DFT results

| crystal | system | method | remark | result |
|---|---|---|---|---|
| reaction SiH3CH3* → CH3* + SiH3* on Si-terminated CoSi2(111) precovered with 3.4 acac per nm² | 1.49 nm² cell, acac: acetylacetonate | RPBE//rev-vdW-DF2 | the surface itself rearranges; the layer has a lower arrangement that the search missed; the layer rearranges into a higher form than its reference, and a lower one may exist; the barrier may be too low, as DFT didn't follow the whole path; the reactant is unbound in this method, so this means little | intrinsic activation energy of the surface step, from the adsorbed reactant 2.42 eV |
| loss of one O atom from adsorbed MoO₂I₂ to the Mo(321) surface, leaving MoOI₂* and O*, at an aluminum precoverage of 5.4 atoms per nm² | supercell area of 1.11 nm² | RPBE//rev-vdW-DF2 | it may split as it lands | intrinsic activation energy of the surface step, from the adsorbed reactant 0.30 eV |
| the reaction Al(CH3)Cl2* → Al(CH3)Cl* + Cl* on Al/Cu-terminated η2-CuAl(001) (axes b < c < a) | - | r2SCAN+rVV10//rev-vdW-DF2 | the same calculation in rev-vdW-DF2 missed its lab check | intrinsic activation energy of the surface step, from the adsorbed reactant 0.72 eV; apparent activation barrier, referenced to the gas-phase reactant -1.51 eV |
| the reaction HCOOH* → COOH* + H* on Ir(111) precovered with 1.9 acac per nm² | 1.61 nm² cell, acac: acetylacetonate | r2SCAN+rVV10//rev-vdW-DF2 | the same calculation in rev-vdW-DF2 missed its lab check on clean surfaces' barriers | intrinsic activation energy of the surface step, from the adsorbed reactant 0.43 eV; Ea,rev (from separately adsorbed products) 1.44 eV |